crystal, symmetry, case, functional, remark, r2SCAN dissociative adsorption energy of H₂O (adjacent fragments) [eV]
PtNi₃N, Pm3̄m, (100) surface, DFT (r2SCAN), "on the NiPt side of (100), next to Ni and Pt", -0.80
Mn3Ir5, Cmmm, (221) surface, DFT (r2SCAN), "on (221), O next to Ir and Mn, H to Ir", -1.24
WN, Pm-3m, (100) surface, DFT (r2SCAN), "on the WN2 side of (100), O next to W, H to N", -0.91
V₃Nb₅Ta₆B₈C₈, Cm, (100) surface, DFT (r2SCAN), "on the first side of (100), O next to Nb, H to C", -0.20